Within PBE, Cu₂CrSnS₄ [I4̄2m] is found to have a ΔEf of -0.3 eV per atom.
Within PBEsol, Ga3Al2BN6 [Cm] (at 6 GPa) is found to have a harmonic average of the effective mass of holes over crystal directions of 0.695 m_e.
Within GLLB-SC, a two-dimensional (2D) nanosheet of WS₂ (+1% biaxial strain in its plane) is found to have an electron effective mass m* of 0.29 m_e.
InAl₂As₂Sb [Cm] was studied in HSE06@PBE, where its calculated minimum direct energy gap equals 1.234 eV.
NbSeTe [P3m1] was studied in LDA (remark: doubtful: it includes the strain energy of another functional's geometry), where its ΔEf equals -0.7 eV per atom.
Within HSE06, a two-dimensional (2D) nanosheet of SnPtS₄ (+3% uniaxial strain along a shortest lattice vector, other dimensions held) is found to have a calculated E_gap of 2.2 eV.
Ta2W3Ge2Si8 [Fmm2] (+3% biaxial strain in the (001) plane) was studied in PBEsol, where its mean atomic volume equals 15 Å³/atom.
Within PET-OMat-S (machine-learned potential), ε-FeSi-type NiSi (-1% uniaxial strain along [001]) is found to have a strain energy of 0.232 meV per atom and a uniaxial tensile stress (negative in compression) of -0.785 GPa.
Within PET-OMat-S (machine-learned potential), KMgSb [P4/nmm] (on the lattice of KMgBi) (remark: without LO-TO splitting) is found to have a top zone-centre optical mode of 245 1/cm.
AgNbS3 [R3] (R3 order with 50% unlike pairs) was studied in MACE-MPA-0 (machine-learned potential), where its highest Gamma-point phonon wavenumber of the calculated cell equals 396.2 1/cm and its E − E(R3c ordering) equals -50.68 meV per atom.
Within rev-vdW-DF2, CoAuSb₄ [C2/m] is found to have an a-axis lattice constant of 12.66 Å, a unit cell dimension b of 3.090 Å, a unit cell dimension c of 7.333 Å, a mass per unit volume of 8.993 g/cm³, an average distance from each atom to its closest neighbor of 2.784 Å and a lattice parameter β (conventional cell) of 107.0 degrees.
TlInSSe [P4/mmm] was studied in PBEsol, where its DOS within ~0.2 eV of EF equals 0.502 states/eV per atom and its mean magnitude of the group velocity on the Fermi surface equals 7.228 10⁵ m/s.
Within PBE, Fe₂CoNi [P2/m] (-0.8% biaxial strain in the (100) plane) is found to have a magnetization M of 1.9 μB per atom.
LaFe₃Sn₂ [P6/mmm] was studied in PET-OMat-S (machine-learned potential), where its bulk modulus equals 76 GPa.
Within r2SCAN, OsSe₂ [Pa3̄] (-3.6% biaxial strain in the (001) plane) is found to have a DOS within ~0.4 eV of EF of 0.060 states/eV per atom.
tetradymite-type Sb₂SeTe₂ was studied in PBE+D4, where its lowest q = 0 optical phonon frequency ν_opt (minus sign if imaginary) equals 51.40 1/cm.